Computed values

Within vdW-DF3-opt2, Au2HgSnSeTe3 (space group No. 8) is found to have a calculated bandgap of 0.0 eV.